beta-silicon nitride, Sn-on-Si substitution, net spin 1 μB at charge -1 and 0 μB at charge -2 by DFT-HSE06 (remark: one charge is never the lowest (negative U); it has rearranged away from the named sites; one vibration describes it poorly; such values missed their lab check) => Huang Rhys factor (charge -1, from the geometry of charge -2) 48, effective phonon energy (charge -1, along the -1/-2 configuration coordinate) 23 meV, Huang Rhys factor (charge -2, from the geometry of charge -1) 150, effective phonon energy (charge -2, along the -1/-2 configuration coordinate) 17 meV, emission width at 0 K (hole capture at charge -2) 0.42 eV
wurtzite beryllium oxide, interstitial Mg by DD-RSH-CAM (remark: this charge state isn't settled) => distance from the Mg atom to its nearest neighbour, O (charge -4) 1.88 Å
La-doped polar orthorhombic ZrO₂ (Pca2₁) with La on 6.25% of cation sites and charge-compensating vacancies on 1.56% of O sites, (111) film at +1% biaxial strain, one quasi-random Zr30La2O63 cell by DFT-r2SCAN (remark: not checked against measurements) => lattice constant a 5.337 Å, lattice constant b 5.120 Å, lattice constant c 5.161 Å
bare W(110) surface, N atom (in C2H6N; bonded to 2 C, and to 2 W of the surface) of the adsorbed product of the step SiMe3(NMe2) → SiMe3* + NMe2*, coverage 0.88 per nm² by PBEsol ΔSCF on r2SCAN+rVV10 geometries (remark: its lab check passed, but had no case like this; the product may have lower forms) => core-level N 1s binding energy (from the Fermi level, calibrated to one measured line) 398.83 eV
wurtzite AlN co-doped with Zn (4.17% of cation sites) and Ta (2.08% of cation sites), stress-free, one quasi-random Al45Zn2TaN48 cell by r2SCAN+rVV10 => volume per cation site 21.01 Å³, c/a ratio 1.600, mean internal parameter u 0.3819
layered hexagonal (held flat) AlN with Mg on 4.17% of the cation sites and Zr on 4.17% of the cation sites, stress-free, one quasi-random Al44Mg2Zr2N48 cell by DFT-r2SCAN (remark: not checked against measurements) => energy relative to the wurtzite phase 192.7 meV per formula unit
intermediate in the aqueous cleavage of the Si-C bond of Si(OSiH3)3-CH3 (a cluster model of a low-k organosilicate) by HF2⁻, 3 further explicit waters, etchant at 1 mol/L, associative path; at this point: adduct by B3LYP-D4/C-PCM => Si-C distance (bond to the leaving group) 1.867 Å, Si-F distance (new bond) 1.776 Å, angle between the new bond and the bond to the leaving group 91 degrees
NbAl3 (I4/mmm), interstitial F, most stable site, F next to 2 Al and 1 Nb by DFT-r2SCAN (remark: rough, from a coarse k-mesh) => relaxation volume 12.2 Å³
monoclinic (P21/c) HfO2 with Ca on 3.12% of the cation sites and compensating vacancies on 1.56% of the O sites, clamped to the polar phase's (001) plane at -2% biaxial strain, in its own lowest orientation, one quasi-random Hf31CaO63 cell by HSE06 on r2SCAN+rVV10 geometries (remark: not checked against measurements) => highest filled level relative to the polar Pca21 film's (aligned at the anions) -0.07 eV, lowest empty level relative to the polar Pca21 film's (aligned at the anions) 0.12 eV
O diffusion along the Σ13 (31-40)[0001] symmetric tilt grain boundary in hcp Ru by DFT-r2SCAN (remark: this method missed its lab check) => migration barrier of the interstitial O (along [0001]) 0.83 eV, migration barrier of the interstitial O (along [5-720]) 1.67 eV
the gas-phase silylation MoOCl4 + Si2Cl6 → MoO(SiCl3)Cl3 + SiCl4 by ωB97M-V//ωB97X-D3(BJ) (remark: not checked against measurements) => reaction enthalpy at 298 K -68.7 kJ/mol, Gibbs energy of reaction at 100 °C and 1 bar -68.3 kJ/mol, Gibbs energy of reaction at 200 °C and 1 bar -68.5 kJ/mol, Gibbs energy of reaction at 300 °C and 1 bar -68.9 kJ/mol, Gibbs energy of reaction at 400 °C and 1 bar -69.3 kJ/mol
the reaction CHCO* → CHC* + O* on Co(0001) by optB88-vdW//rev-vdW-DF2 (remark: the same calculation in rev-vdW-DF2 missed its lab check) => activation barrier from the adsorbed reactant 1.44 eV
H + YCl₃ → HCl + YCl₂ (abstraction, gas phase) by PW6B95-D3(BJ)//ωB97X-D3(BJ) (remark: the same calculation in ωB97M-V missed its lab check on transition metals' reaction enthalpies) => reaction enthalpy at 298 K 80.2 kJ/mol
gas-phase reaction cyclo[CH2CH2CH2CHCH] → cyclo[CH2CHCH2CHCH] + H by PBE0-D3(BJ) (remark: not checked against measurements) => reaction enthalpy at 298 K 384.7 kJ/mol, reaction entropy at 298 K and 1 bar 116 J/(mol K)
free pair of neutral iodine and thallium atoms, lowest electronic state found, classical scattering by the repulsive part of the potential, I striking Tl at rest, by laboratory energy by scalar-relativistic r2SCAN (remark: not checked against measurements) => nuclear stopping cross section (at 162 eV) 467 eV Å², nuclear stopping cross section (at 486 eV) 922 eV Å², nuclear stopping cross section (at 1621 eV) 1800 eV Å², nuclear stopping cross section (at 4863 eV) 3000 eV Å²
a-SiN:H with 20 at.% H (Si₄₄N₆₂H₂₆ model), reaction Si-N + H2O → Si-OH + H-N of one molecule with one Si-N bond, at one 1.79 Å bond picked for a low transition state and for a low product, with the attacked Si bonded to 1 H and 3 N, and the leaving N to 1 H and 2 Si at angles of 109° and 136° to the bond by rev-vdW-DF2 on r2SCAN+rVV10 geometries (remark: the same calculation in r2SCAN+rVV10 missed its lab check on reaction energies; the glass is a bond-switching model; includes a lasting rearrangement of the glass) => reaction energy (from the free gas and the empty glass, negative if favourable) -1.27 eV
gaseous NbO(NH2)3, name: triamidooxoniobium by r2SCAN-D4//ωB97X-D3(BJ) (remark: not checked against measurements; a structure keeps a stray imaginary mode) => vertical ionization energy 8.39 eV, adiabatic ionization energy 8.46 eV, adiabatic electron affinity -0.04 eV
Ga vacancy with added 2 H near the interface of amorphous SiO2 on amorphous InGaZnO4 (model 2), 2.4 Å into the amorphous InGaZnO4 from interface 1 by DFT-HSE06 (remark: one site in one model; includes a wider rearrangement of the stack; not checked against measurements) => binding energy (positive if bound) relative to 2 free H atoms (Fermi level at the VBM of amorphous InGaZnO4) 10.44 eV
monoclinic (P21/c) ZrO2 with Sr on 3.12% of the cation sites and compensating vacancies on 1.56% of the O sites, clamped to the polar phase's (111) plane at +2% biaxial strain, in its own lowest orientation, one quasi-random Zr31SrO63 cell by DFT-PBEsol (remark: not checked against measurements) => mean static permittivity (at fixed strain) 22.1, static permittivity normal to the film (at fixed strain, with its long axis at about 55° to the film's normal, its twofold axis at about 55° to the film's normal and the normal within its obtuse angle) 23.1, mean optical permittivity 5.41, lowest principal static permittivity (at fixed strain) 18.6, middle principal static permittivity (at fixed strain) 23.4, highest principal static permittivity (at fixed strain) 24.2
hexagonal barium zinc germanide (BaZnGe) (#194), r2SCAN structure by DFT-r2SCAN => ballistic conductance per area (across the (0001) plane) 0.0648 ×10¹⁵ S/m², ballistic conductance per area (across the (10-10) plane) 0.120 ×10¹⁵ S/m², ballistic conductance per area (across the (11-20) plane) 0.120 ×10¹⁵ S/m², ballistic conductance per area (across the (10-11) plane) 0.115 ×10¹⁵ S/m²
pristine TiN(100), reaction [C5H7O2]* + MoOCl4 → Cl* + [C5H7O2]MoOCl3* at a full inhibitor layer of acetylacetone (enol) (bound by Hacac → C5H7O2* + ½ H2; 3.4 per nm²), 1.78 nm² cell, gas at 10 Pa by transition-state theory on optB88-vdW//r2SCAN+rVV10 (remark: not checked against measurements; each molecule is taken to wait as the bound ion; from a constrained structure, not a true saddle; in the adsorbed product the ligand only bridges to the surface; its electronic state is in doubt; the adsorbed precursor is ionized, so this holds only at about one per cell; the product can fall back, so it assumes a further step that takes 1 s; the top may be a constrained point on the way into the layer; with estimated vibrations) => log10 of the net rate per site in s⁻¹, ignoring competing reactions (250 °C) -25.8, log10 of the net rate per site in s⁻¹, ignoring competing reactions (400 °C) -20.4, log10 of the net rate per site in s⁻¹, ignoring competing reactions (550 °C) -17.0
self-supporting (100)-cut sheet of orthorhombic HfO₂ (polar space group Pmn2_1, No. 31) made up of 7 layers of cations, indexed on a 3.4 × 5.1 × 3.8 Å cell, bare by r2SCAN+rVV10 (remark: not checked against measurements) => energy of the crystal that it was cut from relative to the bulk monoclinic (P21/c) phase 109.9 meV per cation
reaction ZrCl₃(OCH₂CF₃)(g) → ZrCl₃(g) + OCH₂CF₃(g) by PBE0-D3(BJ)//ωB97X-D3(BJ) (remark: not checked against measurements) => bond dissociation energy at 0 K 4.83 eV
orthorhombic Ba-In compound BaIn₂ (#74), r2SCAN structure, axes a < b < c by DFT-HSE06 => ballistic conductance per area (across the (111) plane) 0.124 ×10¹⁵ S/m²